DFT results

MoGeC2 [P3m1], +4.5% uniaxial strain parallel to [0001] / PBEsol / density of states within about 0.2 eV of the Fermi energy: 0.426 states/eV per atom / E_strained − E_unstrained: 25.33 meV per atom / axial stress under uniaxial loading (tensile positive): 14.80 GPa
niobium (Nb) [Fm-3m] / PBEsol / density of states within about 0.2 eV of the Fermi energy: 1.525 states/eV per atom / Fermi velocity averaged over the Fermi surface: 5.012 10⁵ m/s
Cr3Si [Pm-3n] / SCAN / density of states within about 0.2 eV of the Fermi energy: 0.636 states/eV per atom
CaIn2Si2 [P4mm] / TPSS (remark: doubtful) / density of states within about 0.2 eV of the Fermi energy: 0.138 states/eV per atom
Sn3TeSe5 [P3m1], with the lattice vectors of Pt3TeSe5 / r2SCAN+rVV10 (remark: doubtful: it relaxed to a cell whose proportions differ from the given one's by over 8%) / density of states within about 0.2 eV of the Fermi energy: 0.193 states/eV per atom
Zr2Ta3C5 [R-3m], -3.6% biaxial strain in the (0001) plane, other dimensions held / PBEsol / density of states within about 0.2 eV of the Fermi energy: 0.259 states/eV per atom / E_strained − E_unstrained: 73.42 meV per atom / mean biaxial stress (tension positive): -30.20 GPa
D022 niobium trialuminide / PW91 / density of states within about 0.2 eV of the Fermi energy: 0.131 states/eV per atom
GaVC2 [P3m1] / PBEsol / density of states within about 0.2 eV of the Fermi energy: 0.275 states/eV per atom
MgHfOs2C4 [P4mm] / r2SCAN / density of states within about 0.2 eV of the Fermi energy: 0.481 states/eV per atom
aluminum phosphide (AlP) [P-6m2] / WC / density of states within about 0.2 eV of the Fermi energy: 0.307 states/eV per atom / Fermi velocity averaged over the Fermi surface: 11.41 10⁵ m/s
CrCoNi2B4 [Pm], +1.5% biaxial strain parallel to (001), zero out-of-plane strain / PBE / density of states within about 0.2 eV of the Fermi energy: 0.505 states/eV per atom / E_strained − E_unstrained: 6.782 meV per atom / mean biaxial stress (tension positive): 8.825 GPa
zirconium ditelluride (ZrTe2) [P-3m1] / PBE+D3(BJ) / density of states within about 0.2 eV of the Fermi energy: 0.338 states/eV per atom / Fermi velocity averaged over the Fermi surface: 5.354 10⁵ m/s / direction-averaged Drude plasma frequency: 3.119 eV / bare in-plane plasma frequency ω_p,ab: 3.511 eV / Drude plasma energy ħω_p along the c axis: 2.130 eV / bulk resistivity × MFP, directional mean: 28.66 10⁻¹⁶ Ω m²
NbWO4 [Cmmm], +1.5% uniaxial strain parallel to [001] / PBE / density of states within about 0.2 eV of the Fermi energy: 0.512 states/eV per atom / E_strained − E_unstrained: 2.298 meV per atom / axial stress under uniaxial loading (tensile positive): 4.434 GPa
TiCrN2 [P-6m2], pressure: 4 GPa / r2SCAN (remark: doubtful) / density of states within about 0.2 eV of the Fermi energy: 0.289 states/eV per atom
HfCoIrSi2 [Cmme] / SCAN / density of states within about 0.2 eV of the Fermi energy: 0.339 states/eV per atom / spin polarisation of the electronic states near the Fermi level: 3.37 % / maximum local spin moment: 0.488 Bohr magnetons
beta-Bi2Pd, +1.2% (001) biaxial strain / LDA / density of states within about 0.2 eV of the Fermi energy: 0.395 states/eV per atom / Fermi velocity averaged over the Fermi surface: 8.765 10⁵ m/s / E_strained − E_unstrained: 2.195 meV per atom / mean biaxial stress (tension positive): 1.378 GPa
TlH2F [P4/mmm] / PBE / density of states within about 0.2 eV of the Fermi energy: 0.097 states/eV per atom
SrCuSb [P63/mmc] / MS2 / density of states within about 0.2 eV of the Fermi energy: 0.078 states/eV per atom
Zr2CN [P4/mmm], +3% biaxial strain parallel to (100), zero out-of-plane strain / PBEsol / density of states within about 0.2 eV of the Fermi energy: 0.267 states/eV per atom / Fermi velocity averaged over the Fermi surface: 7.732 10⁵ m/s / E_strained − E_unstrained: 39.85 meV per atom / mean biaxial stress (tension positive): 16.26 GPa
Tl2InVF6 [Fm-3m] / PBE / density of states within about 0.2 eV of the Fermi energy: 0.749 states/eV per atom / spin polarisation of the electronic states near the Fermi level: 100 % / maximum local spin moment: 1.819 Bohr magnetons
ordered PdGe0.25Si0.75 [Pm] / SCAN / density of states within about 0.2 eV of the Fermi energy: 0.222 states/eV per atom
LuNi2B2C [I4/mmm] / r2SCAN / density of states within about 0.2 eV of the Fermi energy: 0.473 states/eV per atom
In2SbBi [P4mm] / revPBE+D3(BJ) (remark: doubtful) / density of states within about 0.2 eV of the Fermi energy: 0.327 states/eV per atom
Rb2ZnCoCl6 [P-3m1] / PBEsol / density of states within about 0.2 eV of the Fermi energy: 0.688 states/eV per atom / spin polarisation of the electronic states near the Fermi level: -99.96 % / maximum local spin moment: 2.439 Bohr magnetons